{"compound": "LiMo6S8", "space_group": "R-3", "system": "r2SCAN structure", "method": "HSE06", "Sharvin conductance per unit area through the (0001) plane [×10¹⁵ S/m²]": 0.226, "Sharvin conductance per unit area through the (10-10) plane [×10¹⁵ S/m²]": 0.209, "Sharvin conductance per unit area through the (11-20) plane [×10¹⁵ S/m²]": 0.212, "Sharvin conductance per unit area through the (10-11) plane [×10¹⁵ S/m²]": 0.208}
{"compound": "Ni2Ga3", "space_group": "P-3m1", "method": "PBEsol + Boltzmann transport", "remark": "the same calculation in r2SCAN missed its lab check", "ρ_a(373 K), phonon-limited [μΩ cm]": 8.16, "c-axis phonon-limited resistivity at 373 K [μΩ cm]": 11.9, "phonon-limited electrical resistivity at 373 K, averaged over directions [μΩ cm]": 9.11}
{"compound": "Si2 Ti1", "space_group": "Fddd, orthorhombic", "system": "B substituting for Si at the (001) stacking fault, shift vector 1/4[110], axes chosen so that b is shortest, a intermediate and c longest", "method": "RPBE on r2SCAN geometries", "remark": "not checked against measurements", "E_seg at the site nearest the fault plane, negative for binding [eV]": 0.102, "segregation energy at the lowest-energy site near the fault (negative = bound) [eV]": 0.031}
{"compound": "amorphous Si3N4 with 4.3 NH2 and 4.3 NH per nm²", "system": "reaction RuO4 → RuO4* (in which the surface's Si-N bond parts) at a full inhibitor layer of CF3COOH (bound by CF3COOH + NH2* → C2O2F3* + NH3; 3.4 per nm²), less one molecule per cell,, 1.16 nm² cell, gas at 10 Pa", "method": "transition-state theory on r2SCAN+rVV10", "remark": "not checked against measurements; a lower path may exist; a structure isn't fully relaxed; from a constrained structure, not a true saddle; its edge-sharing tetrahedra may be unusually reactive; one patch of a glass that a learned potential made; the final products' energy is unknown; the slab has a lower form; with estimated vibrations", "log10 of the net turnover frequency in s⁻¹ at 150 °C, neglecting competing reactions": -48.4, "log10 of the net turnover frequency in s⁻¹ at 250 °C, neglecting competing reactions": -39.0, "log10 of the net turnover frequency in s⁻¹ at 350 °C, neglecting competing reactions": -32.5}
{"compound": "Gd,Ce-codoped polar orthorhombic (Pca2_1) ZrO2 with Gd on 6.25% and Ce on 3.12% of the cation sites and compensating vacancies on 1.56% of the O sites", "system": "zero stress, single Zr29Gd2CeO63 SQS, homogeneous polarization switching via Pbcm, O ions crossing the cation planes", "method": "r2SCAN+rVV10", "remark": "4f levels left out", "V‡ per cation site [Å^3]": 33.90, "computed band gap (at the transition state) [eV]": 2.03}
{"compound": "methylated amorphous SiO2 with 2.8 Si-CH3/nm² and 1.4 OH/nm² (model of SiOCH)", "system": "reaction [C7H5O2]* + Ru(tmm)(CO)3 → [C7H5O2]Ru(tmm)(CO)2* + CO (Ru(tmm)(CO)3 = tricarbonyl(trimethylenemethane)ruthenium) at a full inhibitor layer of benzoic acid (bound by PhCOOH + OH* → C7H5O2* + H2O; 0.7 per nm²), 1.45 nm² supercell", "method": "ωB97M-V//r2SCAN+rVV10", "remark": "not checked against measurements; one patch of a glass that a learned potential made; the slab may have a lower form", "ΔE_rxn (separated reactants → adsorbed products) [eV]": 0.80, "reaction energy from the separated reactants to the separated products [eV]": 0.81}
{"compound": "reduced-density amorphous InGaZnO4 (ρ = 4.75 g cm⁻³)", "system": "O atom (bonded to 1 In, 2 Ga and 1 Zn; 3.86 Å from the defect) at interstitial H (charge -1; as a hydroxyl; nearest metals Ga at 2.4 Å, In at 2.5 Å, In at 2.6 Å, In at 2.8 Å and Ga at 3.0 Å)", "method": "r2SCAN", "remark": "not checked against measurements; a learned potential made the glass; it may ionize in a larger cell; metals trap two of the electrons, and in HSE06 such forms are almost never as stable as charge +1; without the cell's charged background, about 0.2 eV higher per unit of positive charge; with the core hole its sign may differ", "initial-state O 1s core-level shift (CLS) from the mean O binding energy in the defect-free film [eV]": 0.25, "initial-state ΔBE(O 1s) vs. the same atom without the defect [eV]": -0.30}
{"compound": "diamond (C)", "system": "single vacancy, charge +1, spin 1/2, about C2v symmetry, nucleus: C with 4 C at 1.54 to 1.56 Å, 2.42 Å from the atom with the most spin, mean of 4 alike", "method": "PBEsol on HSE06 geometries", "¹³C Fermi contact term a [MHz]": 20.3, "anisotropic ¹³C HFC A_aniso (A∥ = A_iso + 2A_aniso) [MHz]": 3.32, "Voronoi spin population of the atom [electrons]": 0.025}
{"compound": "Ru(0001) surface with a 1/4 ML p(2×2) oxygen adlayer in hcp hollow sites", "system": "Cl atom (in Cl4Si2; bonded to Si, and to Ru of the surface; Cl-Si 2.21 Å, Cl-surface Ru 2.53 Å) of reacted Si2Cl6 (split into Cl4Si2 (on O and Ru) and 2 × Cl (on Ru)), coverage 0.99 × 10¹⁴ cm⁻²", "method": "r2SCAN ΔSCF on r2SCAN+rVV10 geometries", "remark": "not checked against measurements; other products may be lower", "Cl 2p3/2 CLS vs. Si-bonded Cl in gas-phase Si2Cl6 (WF of the adsorbate-free surface added) [eV]": -2.40, "initial-state term of ΔE_B(Cl 2p3/2) relative to Cl attached to Si in Si2Cl6 gas, after adding the work function Φ of the adsorbate-free surface [eV]": 0.32, "electronic relaxation part of the work-function-corrected chlorine 2p3/2 XPS shift vs. Cl attached to Si in Si2Cl6 vapour (Φ of the adsorbate-free surface added) [eV]": -2.72}
{"compound": "gas-phase dissociative ionization e⁻ + SiH2(NsBu2) → SiH2⁺ + NsBu2 + 2 e⁻", "method": "B2GP-PLYP-D3(BJ)//ωB97X-D3(BJ)", "remark": "not checked against measurements", "0 K thermochemical threshold energy [eV]": 11.86}
{"compound": "Mo", "space_group": "Im-3m, cubic", "system": "step running along [0-11] that results from misorientation towards (100) on the (211) surface, unreconstructed, monatomic step, from vicinal (833), terrace width 9.9 Å", "method": "LDA on rescaled PBEsol geometries", "remark": "the same calculation in r2SCAN+rVV10 missed its lab check; depends on the convention for the terraces' area, here their perpendicular projection", "formation energy per step-edge period [meV]": 475, "step energy per unit length [meV/Å]": 107.9}
{"compound": "bixbyite In2O3", "system": "substitutional Ta impurity at the In site, charge state +2, at the In site coordinated by 6 O at 2.13–2.23 Å", "method": "r2SCAN", "remark": "such values missed their lab check, which had only other elements", "initial-state In 3d core-level binding energy shift relative to the pristine crystal, averaged over 4 atoms at 3.4 Å from the defect center (lower value of 2 inequivalent site types at that distance) [eV]": 0.78, "indium 3d initial-state chemical shift in binding energy, referenced to the perfect lattice and averaged over the 2 atoms in the higher-valued of 2 distinct sets lying 3.4 Å from the centre of the defect [eV]": 0.86, "In 3d binding energy shift relative to defect-free bulk in the initial-state approximation (single atom 3.9 Å from the defect centre) [eV]": 0.67}
{"compound": "W(110) + 3.5 F nm⁻² (terrace)", "system": "etch step *WO + *F → WOF(g) (the W is an adatom, and takes F from the terrace), 1.13 nm² surface cell", "method": "r2SCAN+rVV10", "remark": "the open-shell product is less sure", "ZPE correction to ΔE_r to the separated products [eV]": -0.05}
{"compound": "amorphous Ta2O5 film surface with an areal OH density of 4.7/nm²", "system": "reaction OH* + AcOH → OAc* + H2O (AcOH = acetic acid), A = 1.27 nm², P = 10 Pa", "method": "transition-state theory on ωB97M-V//r2SCAN+rVV10", "remark": "r2SCAN+rVV10 missed its lab check on sticking probabilities; an approximate top, which may be no true saddle; one patch of a glass that a learned potential made; the slab has a lower form; with estimated vibrations", "Arrhenius activation energy for reaction from the adsorbed state (250 °C) [eV]": 0.40, "lg(k/s⁻¹) for the reaction starting from the adsorbed state, 250 °C": 8.6, "log10 of the back-reaction rate constant in s⁻¹ at 250 °C": 12.2, "log10 of the reaction probability at 250 °C": 0.0}
{"compound": "wurtzite-structure AlN containing 8.33 at.% zinc and 8.33 at.% titanium relative to total cations", "system": "(0001) layer biaxially strained by +3%, one quasi-random Al40Zn4Ti4N48 structure, one polar domain", "method": "LDA", "remark": "not checked against measurements", "elastic tensor component C11 [GPa]": 322, "elastic tensor component C12 [GPa]": 114, "elastic tensor component C13 [GPa]": 119, "elastic tensor component C33 [GPa]": 223, "elastic tensor component C44 [GPa]": 116}
{"compound": "free-standing (100) nanosheet of β-Ga2O3 (C2/m) containing 6 layers of cations", "system": "Miller indices referred to a 12.2 × 3.0 × 5.8 Å cell, 2×1 surface cell, 1 NH3 adsorbed per 35 Å² cell on each surface", "method": "r2SCAN+rVV10", "remark": "not checked against measurements", "effective coordination number in cation layer 1 from the surface, averaged over both faces": 4.7, "effective coordination number in cation layer 2 from the surface, averaged over both faces": 4.9, "effective coordination number in cation layer 3 from the surface, averaged over both faces": 4.9}
{"compound": "(-111)-oriented monoclinic ZrO2 after surface hydroxylation (4.5 × 10¹⁴ OH/cm² in bridging sites)", "system": "surface O atom (bonded to 3 Zr, and to Si of the adsorbate; 0.7 Å below the adsorbate-free surface's top heavy atom) beside reacted SiH2I2 (split into SiH2 (on O and Zr), I (on Zr) and I (with no bond to the surface)), coverage 0.75 × 10¹⁴ cm⁻²", "method": "r2SCAN+rVV10", "remark": "other products may be lower", "shortest O-Zr bond distance [Å]": 2.14, "longest O-Zr bond distance [Å]": 2.65, "r(O_surf–Si_ads) [Å]": 1.64}
{"compound": "gas-phase reaction WF5 → WF4 + F", "method": "ωB97M(2)//PBE0-D3(BJ)", "bond dissociation enthalpy, ΔH_298 [kJ mol⁻¹]": 439.6}
{"compound": "pre-reactive complex for the oxidative addition reaction W(CO)5 + HI → WHI(CO)5 in the gas phase", "system": "in the singlet electronic state", "method": "ωB97X-D3(BJ)", "molar entropy at 298 K and 1 bar referenced to the isolated reactants [J/(mol K)]": -119.2, "Hirshfeld charge of the first reactant fragment [e]": -0.24}
{"compound": "hydroxylated monoclinic HfO2(-111), with 2.3 terminal OH and 2.3 bridging OH per nm²", "system": "surface Hf atom (bonded to 6 O, and to N of the adsorbate; 1.7 Å below the adsorbate-free surface's top heavy atom; one of 2 alike) beside intact adsorbed Hf(NMe2)4, coverage 0.76 per nm²", "method": "r2SCAN on r2SCAN+rVV10 geometries", "remark": "at best metastable, as a reacted form is lower", "Bader charge on Hf in the ground state [e]": 2.65, "Hf Bader charge (core-hole state, incl. hole charge) [e]": 2.77, "spread of the Hf 4f7/2 initial-state shifts across like atoms (highest minus lowest) [eV]": 0.19}
{"compound": "SiOC(CH3)(CHC(CH3)(O)) adsorbed on Ni/Si-terminated NiSi(010) (axes b < a < c)", "method": "rev-vdW-DF2", "remark": "some starts fell apart, so it may be short-lived", "shortest interfacial C–Si bond, adsorbate C to surface Si [Å]": 1.99, "shortest interfacial O–Si bond, adsorbate O to surface Si [Å]": 1.68, "shortest interfacial Si–Ni bond, adsorbate Si to surface Ni [Å]": 2.22, "shortest bond from adsorbate Si to surface Si [Å]": 2.37, "longest C-C bond length in the adsorbate [Å]": 1.53, "longest C-O bond length in the adsorbate [Å]": 1.45}
{"compound": "missing O atom with N added, near the boundary of amorphous Al2O3 on amorphous InGaZnO4", "system": "1.2 angstroms inside the Al2O3 (amorphous) from interface 1", "method": "TASK", "remark": "one site in one model; one charge is only metastable; the glass itself may hold the carrier; includes a wider rearrangement of the stack; an unsure charge correction; the same calculation in HSE06 missed its lab check", "(+4/+3) charge transition level above the VBM of amorphous InGaZnO4 [eV]": 0.02}
{"compound": "gaseous ReS2", "system": "name: rhenium disulfide", "method": "ωB97M-V without VV10//ωB97X-D3(BJ)", "magnitude of the dipole moment [D]": 1.43}
{"compound": "Ba-substituted polar orthorhombic ZrO2 with Ba on 6.25% of cation sites and 3.12% of the O sites vacant to compensate it", "system": "biaxially strained (-2%) (111) film, one Zr30Ba2O62 special quasi-random supercell, monodomain state, direction 1 the long axis and direction 3 the polar axis, with P measured from fluorite", "method": "r2SCAN+rVV10", "remark": "not checked against measurements", "piezoelectric stress coefficient e33 [C/m²]": -2.88, "piezoelectric stress coefficient e31 [C/m²]": -1.64, "piezoelectric stress coefficient e32 [C/m²]": -3.01, "piezoelectric stress coefficient e15 [C/m²]": -0.39, "piezoelectric stress coefficient e24 [C/m²]": 0.53}
{"compound": "Lu-doped zinc-blende AlN (41.7% of cations replaced)", "system": "zero pressure, one Al28Lu20N48 SQS", "method": "PBEsol", "remark": "not checked against measurements", "a-axis length [Å]": 4.666}
{"compound": "the gas-phase dissociative ionization e⁻ + AlH2(NHMe) → AlH(NHMe) + H⁺ + 2 e⁻", "method": "CCSD(T)//ωB97X-D3(BJ)", "remark": "not checked against measurements", "0 K thermochemical threshold energy [eV]": 17.25}
{"compound": "neutral Al atom interacting with a neutral As atom in vacuum", "system": "lowest state found, E(AB) − E(A) − E(B)", "method": "scalar-relativistic Hartree-Fock", "remark": "not checked against measurements", "interatomic potential at 1.8 Å [eV]": 2.509, "interatomic potential at 2 Å [eV]": 0.314, "interatomic potential at 2.2 Å [eV]": -0.441}
{"compound": "bare Cu(111) surface", "system": "reaction [C4H9O3P]H* + MoCl5 → [C4H9O3P]MoCl4* + HCl at a full inhibitor layer of butylphosphonic acid (bound by BuPO3H2 → PC4H10O3* + ½ H2; 5.4 per nm²), A = 1.48 nm², P = 10 Pa", "method": "transition-state theory on optB88-vdW//r2SCAN+rVV10", "remark": "not checked against measurements; from a constrained structure, not a true saddle; with estimated vibrations", "log10 of the reaction probability at 400 °C": -25.9}
{"compound": "amorphous In-Ga-Zn oxide (In:Ga:Zn = 2:1:1)", "system": "O atom (bonded to 2 In and 1 Ga; 2.64 Å from the defect) at an O vacancy holding one H (charge +1; as H on metal; the missing O was bonded to 2 Ga and 1 Zn; nearest metals Ga at 1.9 Å, Zn at 1.9 Å, Ga at 2.4 Å, Ga at 2.4 Å and Ga at 3.4 Å)", "method": "r2SCAN", "remark": "such values missed their lab check; a learned potential made the glass", "¹⁷O quadrupolar coupling constant C_Q [MHz]": 2.94, "asymmetry parameter η of the electric field gradient tensor": 0.34}
{"compound": "the aqueous cleavage of the Ti-N bond of Ti(OH)3-NHTi(OH)3 (a cluster model of the oxidised surface of a nitride of Ti) by HF with H3O⁺", "system": "3 further explicit waters, etchant at 1 mol/L, its parts already together, a path on which the metal first binds the new group", "method": "PBE0-D3(BJ)/SMD//B3LYP-D4", "remark": "this method missed its lab check; the change with temperature is unreliable; the metal has fewer neighbors than in many solids, so may react far more easily than its film; the metal may hold too few waters; ωB97M-V's barriers on metals are below measured ones; forms with a further bridge, which can be much lower, were left out", "log10 of the per-bond transition state theory rate in s⁻¹ at 80 °C with 1 M preformed etchant complex": 10.0}
{"compound": "Br/Al(111) with 7.3 Br atoms nm⁻² adsorbed on the originally clean surface", "system": "0.83 nm² surface cell", "method": "r2SCAN+rVV10", "remark": "a rebuilt layer, which a real surface needn't reach", "broken backbonds per supercell": 9}
{"compound": "Sr-substituted polar orthorhombic Hf0.5Zr0.5O2 with Sr on 3.12% of cation sites and 1.56% of the O sites vacant to compensate it", "system": "(111) film, -3% biaxial strain, one Zr16Hf15SrO63 SQS", "method": "HSE06 on r2SCAN+rVV10 geometries", "remark": "not checked against measurements", "computed band gap (counting any defect levels) [eV]": 5.23}